{"formula": "fragmentation of surface-bound Mo(NH3)(CO)2 into surface-bound Mo(CO)2 and NH3 on the (001) face of beta-Mo2N terminated by molybdenum and nitrogen", "xc": "r2SCAN+rVV10//rev-vdW-DF2", "remark": "this method puts whole depositions too far uphill; the surface itself rearranges; the program warned about an electronic state", "reaction energy E_rxn, non-interacting separate adsorbates [eV]": 0.16}
{"formula": "one zinc atom incorporated on the silicon sublattice of ScSi at 0.4 Å below the scandium-terminated (010) face", "case": "axes c < a < b", "xc": "BEEF-vdW on rescaled rev-vdW-DF2 geometries", "remark": "the same calculation in rev-vdW-DF2 missed its lab check on pure metals; reference state: run without spin, though it may be magnetic", "segregation energy ΔE_seg referenced to a like site 5.4 Å beneath the surface (negative values favour this site) [eV]": -0.32}
{"formula": "cubic In3AlAs4", "sg": "P-43m, cubic", "case": "ruthenium interstitial defect (Ru(i)), ordered alloy, chemical potentials referenced to the elemental phases", "xc": "rev-vdW-DF2 with HSE06 band edges", "remark": "a lower state may be missing; not checked against measurements", "defect formation energy at mid-gap [eV]": 2.85, "favoured charge state with the Fermi energy at the middle of the band gap [e]": 1}
{"formula": "WN", "sg": "Pm-3m", "case": "interstitial Mn", "xc": "PBEsol on r2SCAN geometries", "remark": "not checked against measurements", "solution energy of Mn relative to bulk Mn [eV]": -0.07}
{"formula": "amorphous indium gallium zinc oxide with an atomic ratio of In:Ga:Zn = 3:2:1", "case": "interstitial H (charge 0; as H on metal; nearest metals Ga at 1.9 Å, In at 2.4 Å, In at 2.5 Å, In at 2.6 Å and Ga at 2.9 Å)", "xc": "LAK on r2SCAN geometries", "remark": "not checked against measurements; a learned potential made the glass; this form is never the stable one in HSE06", "square root of the second central moment of the full EPR spectrum due to In, Ga and H hyperfine interactions [mT]": 28.0, "RMS field spread σ_B of the whole In, Ga and H EPR hyperfine pattern about its center of gravity (largest single-nucleus contribution excluded) [mT]": 20.9, "fractional spin participation ratio in a supercell of approximately 170 atoms": 0.029}
{"formula": "cyclo[CH2CH2CH2CH2CHCH]* on Si-terminated TiSi(210) (b < c < a setting)", "xc": "rev-vdW-DF2", "remark": "this method missed its lab check", "adsorption energy E_ads (negative = bound) [eV]": -0.83, "formation energy ΔE_f with respect to gaseous CH4 and H2 [eV]": 4.40}
{"formula": "amorphous Si40O40N18C10H14 cell representing SiOCN with 11 at.% H", "case": "reaction Si-C + NH3 → Si-NH2 + H-C of one molecule with one Si-C bond, Si–C scission at a site chosen as representative, 1.86 Å bond, target Si bound to 2 O, 1 N and 1 C, leaving-group C to 2 H and 2 Si at 109°, 110° and 112° to the cleaved bond", "xc": "r2SCAN+rVV10", "remark": "barely checked against measurements; the glass is a bond-switching model; probably about 0.2 eV too low, to judge by coupled cluster on molecules", "transition-state energy relative to the gas-phase molecule and pristine glass [eV]": 1.92, "transition-state energy above the molecule's lowest state beside the bond [eV]": 2.51}
{"formula": "a C dangling bond (backed by three Si) with added H near the interface of SiO2 on 4H-SiC(11-20)", "case": "0.9 Å into the 4H-SiC from interface 2", "xc": "DFT (r2SCAN)", "remark": "one site in one model; shallow levels aren't counted; a lower structure may be missing", "stable charge state across the 4H-SiC band gap [e]": 0.00}
{"formula": "Mo(C6H6)2 on the diamond (100) (2×1) reconstructed surface with each dimer atom capped by one H", "case": "molecular adsorption, coverage 0.99 nm⁻²", "xc": "r2SCAN+rVV10", "net Bader charge of the adsorbate [e]": -0.01, "vacuum-level change caused by the adsorbate [eV]": -0.06}
{"formula": "an O vacancy near the interface of orthorhombic Hf0.5Zr0.5O2(100) on amorphous SiO2", "case": "3.0 Å into the orthorhombic Hf0.5Zr0.5O2 from interface 1, at a site bonded to 2 Hf + 2 Zr", "xc": "DFT (r2SCAN)", "remark": "one site in one model; shallow levels aren't counted; a nearby site is lower; a lower state of another sort isn't counted", "equilibrium defect charge state for E_F at the orthorhombic Hf0.5Zr0.5O2 VBM [e]": 2, "stable charge state with the Fermi level at the CBM of orthorhombic Hf0.5Zr0.5O2 [e]": -2}
{"formula": "H/Si(001)-(2×1) surface", "case": "reaction GaCH3(g) + H* → GaH(CH3)* (insertion in a surface bond) at a surface Ge atom next to Si, slab area 2.36 nm² per cell", "xc": "r2SCAN+rVV10", "remark": "not checked against measurements", "ΔE_ads of the pre-reaction complex (negative when bound) [eV]": -0.68, "ΔE_rxn (separated reactants → product) [eV]": -1.49}
{"formula": "CuAl2", "sg": "I4/mcm", "case": "Fe on Cu's site", "xc": "DFT (r2SCAN)", "remark": "not checked against measurements; it's magnetic in only some functionals", "ΔE_f relative to the most stable Fe site (Cu-rich limit set by E_f = 0 for a native defect) [eV]": 0.01, "ΔE_f relative to the most stable Fe site (Al-rich limit set by E_f = 0 for a native defect) [eV]": 0.00, "defect formation energy relative to the lowest-energy Fe site, with chemical potentials halfway between their extremes [eV]": 0.00}
{"formula": "bare TiC(100)", "case": "surface Ti atom (bonded to 6 C; 2.2 Å below the surface's top heavy atom; one of 13 alike)", "xc": "PBEsol ΔSCF on r2SCAN+rVV10 geometries", "remark": "its lab check passed, but had no case like this", "XPS chemical shift of Ti 2p3/2 from the substrate component [eV]": 0.02}
{"formula": "the gas-phase dissociative electron attachment e⁻ + InHF → InF + H⁻", "xc": "B2GP-PLYP-D3(BJ)//ωB97X-D3(BJ)", "remark": "not checked against measurements", "minimum energy thermochemically required for the reaction at 0 K [eV]": 0.05}
{"formula": "isolated system of one neutral chromium atom and one neutral manganese atom", "case": "lowest-energy state found, classical scattering from the repulsive branch, as a function of c.m. collision energy", "xc": "scalar-relativistic PBE0", "remark": "not checked against measurements", "elastic momentum-transfer cross section Q_m at 100 eV [Å²]": 2.77, "elastic momentum-transfer cross section Q_m at 300 eV [Å²]": 1.76, "elastic momentum-transfer cross section Q_m at 1000 eV [Å²]": 0.987, "elastic momentum-transfer cross section Q_m at 3000 eV [Å²]": 0.510}
{"formula": "isolated neutral Ga–Ga atom pair", "case": "different orbitals for different spins, lowest state found", "xc": "scalar-relativistic r2SCAN", "N↑ − N↓ at 2 Å separation": 2, "N↑ − N↓ at 2.2 Å separation": 2}
{"formula": "RuCp2 adsorbed on AlN(0001), with NH2 on three in four of the top Al atoms and NH3 on the rest", "case": "molecular adsorption, coverage 1.00 nm⁻²", "xc": "r2SCAN+rVV10", "remark": "the slab has an unscreened polarization field", "net Bader charge of the adsorbate [e]": -0.01, "vacuum-level change caused by the adsorbate [eV]": 0.13}
{"formula": "underdense amorphous InGaZnO4 of density 5.24 g/cm³", "case": "O atom (bonded to 1 In and 2 Ga; 3.58 Å from the defect) at interstitial H (charge +1; as a hydroxyl; nearest metals In at 2.6 Å, Zn at 2.6 Å, Ga at 2.7 Å, In at 2.8 Å and Zn at 2.8 Å)", "xc": "DFT (r2SCAN)", "remark": "not checked against measurements; a learned potential made the glass; without the cell's charged background, about 0.2 eV higher per unit of positive charge; with the core hole its sign may differ", "initial-state O 1s core-level binding energy shift relative to the O average in the defect-free film [eV]": 0.43, "initial-state O 1s core-level shift (CLS) from the same atom's binding energy in the pristine structure [eV]": 0.37}
{"formula": "Rh2Si", "sg": "Pnma", "case": "(001) surface, outer planes as cut: Si/Rh/Rh/Si at depths of 0.0/0.3/1.3/1.6 Å, axes: 5.5 × 3.9 × 7.4 Å", "xc": "rev-vdW-DF2", "remark": "not checked against measurements", "surface formation energy (at mid-range chemical potentials) [J/m2]": 2.34, "surface formation energy (Si-poor limit) [J/m2]": 2.52, "surface formation energy (Si-rich limit) [J/m2]": 2.16}
{"formula": "gaseous Ga(NMe2)⁺", "case": "doublet, cation of: (dimethylamido)gallium", "xc": "ωB97X-D3(BJ)", "d(Ga–N) [Å]": 2.180}
{"formula": "dipolar dissociation (DD) channel e + C6F14 → F⁻ + [CF3CFCF2CF2CF2CF3]⁺ + e (gas phase, rearranged cation)", "case": "parent molecule: perfluorohexane", "xc": "B2GP-PLYP-D3(BJ)//ωB97X-D3(BJ)", "remark": "not checked against measurements", "minimum energy thermochemically required for the reaction at 0 K [eV]": 10.88}
{"formula": "Al-terminated CsCl-type RuAl(100) roughened by a half-monolayer strip of its own atoms between two straight steps", "case": "steps about 14.9 Å apart, 89 Å² surface cell", "xc": "r2SCAN + Boltzmann transport", "remark": "this method missed its lab check on pure metals", "surface diffuseness 1 − p (0 = fully specular)": 0.260, "surface-scattering contribution to the resistivity–thickness product per surface, thick-film limit, averaged over current directions [μΩ cm nm]": 2.17, "product of film thickness and extra resistivity from each surface of a thick film, in the [010] direction along the step edges [μΩ cm nm]": 0.59, "thick-film resistivity increase times thickness per surface for current along [001], perpendicular to the steps [μΩ cm nm]": 3.79}
{"formula": "Hf0.5Zr0.5O2:Ga (Pca2₁, 6.25% cation-site substitution, 1.56% of O sites vacant for charge balance)", "case": "in-plane lattice fixed to the polar phase's (111) plane at +1% biaxial strain, most stable orientation of this phase, one Hf15Zr15Ga2O63 special quasirandom structure", "xc": "HSE06 on r2SCAN+rVV10 geometries", "remark": "not checked against measurements", "calculated band gap E_g (counting any defect levels) [eV]": 5.09}
{"formula": "(0001)-oriented 4H-SiC bearing a single OH on every first-layer Si, following ligand exchange of OH for F at an areal density of 3.1 × 10¹⁴ cm⁻²", "case": "0.98 nm^2 surface supercell", "xc": "rev-vdW-DF2//r2SCAN+rVV10", "remark": "on the hexagonally stacked one of this polytype's two terraces; r2SCAN+rVV10 missed its lab check on level shifts; the starting surface has a lower form", "ΔV_vac relative to the unmodified surface, referenced to the bulk-like potential in the slab interior [eV]": 0.47}